With rev-vdW-DF2, we obtain for the band of the bend of SiH bonded to three Ge (2 modes per cell) at the reacting site before the step H* + H* → H2(g) (at neighbouring atoms of two dimers in one row (Si-H and Si-H)) on otherwise clean Si0.25Ge0.75(001)-2×1 (in-plane cell area of 2.5 nm²) an intensity-weighted harmonic frequency ΣI_iω_i/ΣI_i of 572 cm⁻¹.
With r2SCAN+rVV10, we obtain for a gain peak (mostly the rock of CH3 bonded to N; the lower in wavenumber of 2 such) in the infrared difference spectrum (after less before, reacting groups only, field normal to the surface, 20 cm-1 line width) of the step SiMe3(NMe2) → SiMe3* + NMe2* on bare (111)-oriented Al (in-plane cell area of 1.1 nm²) (remark: such values missed their lab check in r2SCAN+rVV10; the product may have lower forms) a harmonic frequency of 1136 cm⁻¹.
Calculations on the band of the antisymmetric N-C stretch of CH3 bonded to N (mixed with the rock of CH3 bonded to N; 3 modes per cell) at the reacting site after the step C-H* + Hf(NMe2)4 → C-Hf(NMe2)3* + HNMe2 on diamond(111), with one H on each top C atom (0.9 nm² cell) with rev-vdW-DF2 (remark: the product may have lower forms) yield an intensity-weighted harmonic frequency ΣI_iω_i/ΣI_i of 1133 cm⁻¹.
With hybrid DFT (HSE06), we obtain for the H–Mo complex (H_i–Mo_W) in 2H-tungsten disulfide (P63/mmc) (2H polytype, at the measured lattice, charge 0, Cs symmetry, local vibrational mode: the 2nd highest of 4, a bend or wag of H across its bond to S) a harmonic vibrational frequency of 690 cm⁻¹.
Calculations on N on O's site next to N on O's site in wurtzite ZnO (P63mc) (charge -1, Cs symmetry, local vibrational mode: the highest of 3, shared by the defect's N and N) with PBEsol at r2SCAN's lattice (remark: its lab check passed, but had no case like this; may lie within the host's longitudinal optical band) yield a harmonic vibrational frequency of 600 cm⁻¹.
Calculations on the band of the C-H stretch of CH bonded to two C and Hf (5 modes per cell) at the reacting site before the step O-Hf(C5H5)(NMe2)(OH)* + H2O → O-Hf(C5H5)(OH)2* + HNMe2 (earlier: HfCp(NMe2)3 binds at O-H and loses NMe2 as HNMe2, then H2O replaces the grafted group's NMe2 with OH, releasing HNMe2) on hydroxylated α-cristobalite SiO2(101) (single silanols, 4.9 OH/nm²) (in-plane cell area of 1.6 nm²) with DFT (PBEsol) (remark: such values missed their lab check in r2SCAN+rVV10) yield an intensity-weighted harmonic frequency ΣI_iω_i/ΣI_i of 3147 cm⁻¹.
With DFT (r2SCAN), we obtain for the vacancy–N complex (V_Se–N_Se) in 2H-tungsten diselenide (P63/mmc) (2H polytype, at the measured lattice, charge -1, C1 symmetry, local vibrational mode: the 2nd highest of 4) (remark: the ground state's spin is unsure) a harmonic vibrational frequency of 588 cm⁻¹ and a localised-mode wavenumber in the harmonic approximation for ¹⁵N rather than ¹⁴N on the defect's N site of 569 cm⁻¹.
Calculations on the band of the skeletal bend at Si bonded to two C, N and O (2 modes per cell) at the reacting site after the step O-H* + SiMe2(NMe2)2 → O-SiMe2(NMe2)* + HNMe2 on hydroxylated m-HfO2(-111) (2.3 terminal OH and 2.3 μ-OH per nm²) (in-plane cell area of 1.3 nm²) with r2SCAN+rVV10 (remark: such values missed their lab check in r2SCAN+rVV10; the product may have lower forms; less sure, as it couples to atoms that were held) yield an intensity-weighted harmonic frequency ΣI_iω_i/ΣI_i of 367 cm⁻¹ and a harmonic band position after H → D exchange of 335 cm⁻¹.
Calculations on the band of the C-H stretch of CH bonded to two C and Mo (one mode per cell) at the reacting site before the step C5H5* → C5H4* + H* (earlier: Cp is adsorbed alone) on bare (110)-oriented Mo (in-plane cell area of 1.1 nm²) with r2SCAN+rVV10 (remark: such values missed their lab check in r2SCAN+rVV10) yield a harmonic frequency of 3199 cm⁻¹, an anharmonic wavenumber estimated from a Morse potential of 3070 cm⁻¹ and a harmonic band position after H → D exchange of 2367 cm⁻¹.
With DFT (PBEsol), we obtain for the band of the bend of OH bonded to Si (4 modes per cell) at the reacting site after the step O-H* + SiMe3(NMe2) → O-SiMe3* + HNMe2 on OH-modified Si(111) with one Si–OH bond at every surface Si atom (in-plane cell area of 1.2 nm²) (remark: an idealized termination; the product may have lower forms) an intensity-weighted harmonic frequency ΣI_iω_i/ΣI_i of 915 cm⁻¹.
Calculations on Ge on Y's site next to Si on Y's site in cubic Y2O3 (Ia-3) (charge +2, C1 symmetry, local vibrational mode: the highest of 4 found about its light atoms, mainly a stretch of O-Si) with RPBE at r2SCAN's lattice (remark: its lab check passed, but had no case like this) yield a harmonic vibrational frequency of 807 cm⁻¹.
Calculations on the P–Be complex (P_In–Be_In) in indium phosphide (charge -1, Cs symmetry, local vibrational mode: the 11th highest of 13 found about its light atoms, in a phonon gap) with DFT (r2SCAN) (remark: its lab check passed, but had no case like this; further local modes may be missing; the cell may be too small) yield a harmonic vibrational frequency of 236 cm⁻¹.
With DFT (r2SCAN), we obtain for the Si–Ge complex (Si_Zr–Ge_Zr) in baddeleyite (zirconia) (charge -2, C1 symmetry, local vibrational mode: the 2nd highest of 3) (remark: its lab check passed, but had no case like this; the structure may be metastable in r2SCAN) a harmonic vibrational frequency of 906 cm⁻¹ and an ω_harm (defect ²⁸Si → ³⁰Si) of 897 cm⁻¹.
With RPBE, we obtain for the N–C complex (N_Ge–C_Ge) in germanium (at the measured lattice, charge -1, C3v symmetry, local vibrational mode: the 2nd highest of 3, 2-fold degenerate) (remark: the cell may be too small) a harmonic vibrational frequency (64-site supercell, single k-point) of 565 cm⁻¹.
With DFT (PBEsol), we obtain for the band of the Mo-Cl stretch of Cl bonded to Mo (mixed with the La-O stretch of O bonded to La and Mo; one mode per cell) at the reacting site after the step MoO2Cl2 → MoO2Cl* + Cl* on clean hexagonal La2O3(0001) (in-plane cell area of 1.2 nm²) (remark: such values missed their lab check in r2SCAN+rVV10; the product may have lower forms) a harmonic frequency of 386 cm⁻¹.
Calculations on the band of the Ga-O stretch of OH bonded to Ga (mixed with the bend of OH bonded to two Zn; the lower in wavenumber of 2 such; one mode per cell) at the reacting site before the step O-HfCl3* + H2O → O-HfCl2(OH)* + HCl (earlier: HfCl4 binds at O-H and loses Cl as HCl) on amorphous InGaZnO4 surface model (OH coverage = 6.9 nm⁻²) (in-plane cell area of 1.2 nm²) with rev-vdW-DF2 (remark: such values missed their lab check in r2SCAN+rVV10; one small patch, and a learned potential made the glass; other bonds also changed, which the equation doesn't show) yield a harmonic frequency of 602 cm⁻¹.
With r2SCAN+rVV10, we obtain for the band of the scissor of NH2 bonded to two Ru (2 modes per cell) at the reacting site after the step N2H4 → NH2* + NH2* (N2H4 dissociates at its N-N bond) on bare (0001)-oriented Ru (in-plane cell area of 1.0 nm²) (remark: such values missed their lab check in r2SCAN+rVV10; the product may have lower forms) an intensity-weighted harmonic frequency ΣI_iω_i/ΣI_i of 1545 cm⁻¹ and a harmonic band position after H → D exchange of 1138 cm⁻¹.
Calculations on C on O's site in MgO (Fm-3m) (charge +4, C3v symmetry, local vibrational mode: the 2nd highest of 2, 2-fold degenerate) with HSE06 at r2SCAN's lattice (remark: its lab check passed, but had no case like this) yield a harmonic vibrational frequency of 921 cm⁻¹.
Calculations on the band of the antisymmetric N-H stretch of weakly hydrogen-bonded NH2 bonded to Ga (2 modes per cell) at the reacting site before the step N-H* + SiMe3(NMe2) → N-SiMe3* + HNMe2 on GaN(10-10) passivated with one NH2 group on every outermost Ga and one H atom on every outermost N (in-plane cell area of 1.0 nm²) with r2SCAN+rVV10 yield an intensity-weighted harmonic frequency ΣI_iω_i/ΣI_i of 3513 cm⁻¹ and a harmonic band position after H → D exchange of 2582 cm⁻¹.
With rev-vdW-DF2, we obtain for the band of the up-and-down vibration of H bonded to three Rh (one mode per cell) at the reacting site before the step Cl* + H* → HCl (earlier: HCl dissociates at a bond to H) on bare Rh(111) (1.0 nm² cell) (remark: such values missed their lab check in r2SCAN+rVV10) a harmonic frequency of 1116 cm⁻¹.
With rev-vdW-DF2, we obtain for the band of the rock of CH3 bonded to Si (the highest in wavenumber of 3 such; 3 modes per cell) at the reacting site after the step SiMe3Cl → SiMe3* + Cl* on uncovered TiN(100) (in-plane cell area of 1.2 nm²) (remark: such values missed their lab check in r2SCAN+rVV10; the product may have lower forms) an intensity-weighted harmonic frequency ΣI_iω_i/ΣI_i of 823 cm⁻¹.
Calculations on the band of the O-H stretch of hydrogen-bonded OH bonded to two Al (the higher in wavenumber of 2 such; one mode per cell) at the reacting site before the step O-H* + O-Hf(OH)3* → (O)2Hf(OH)2* + H2O (earlier: HfCl4 binds at O-H and loses Cl as HCl, then H2O replaces the grafted group's Cl with OH, releasing HCl (three times)) on hydroxylated alpha-Al2O3 (0001) carrying 15.3 × 10¹⁴ bridging OH/cm² (in-plane cell area of 1.4 nm²) with r2SCAN+rVV10 (remark: such values missed their lab check in r2SCAN+rVV10) yield a harmonic frequency of 3676 cm⁻¹ and a harmonic band position after H → D exchange of 2678 cm⁻¹.
Calculations on B on Al's site next to Y on Al's site in wurtzite AlN (P63mc) (charge +1, Cs symmetry, local vibrational mode: the highest of 2, mainly a stretch of N-B) with HSE06 at r2SCAN's lattice yield a harmonic vibrational frequency of 1120 cm⁻¹.
Calculations on the band of the antisymmetric P-H stretch of PH2 bonded to Si (one mode per cell) at the reacting site after the step PH3(g) → PH2* + H* (at the two atoms of one dimer (bare Si and bare Si)) on clean Si0.75Ge0.25(001)-2×1 slab (in-plane cell area of 2.4 nm²) with r2SCAN+rVV10 (remark: the product may have lower forms) yield a harmonic frequency of 2356 cm⁻¹, an anharmonic wavenumber estimated from a Morse potential of 2263 cm⁻¹ and a harmonic band position after H → D exchange of 1693 cm⁻¹.